Calculated properties

Q: What does r2SCAN+rVV10 give for the etch step (*Ge)(*GeH)Ge(OH)2 + H2O(g) + NH3(g) → (*Ge)Ge(OH)3 + *GeH2 + NH3(g) (H2O breaking the Ge-Ge chain bond, with NH3 as the proton's relay; once the site has reacted with 1 H2O) on slab of Ge(110) whose top-layer atoms are each capped with one H (lateral cell size: 1.36 nm²)?
A: The length of the new Ge-O bond in the product is 1.80 Å and the length of the new Ge-H bond in the product is 1.52 Å.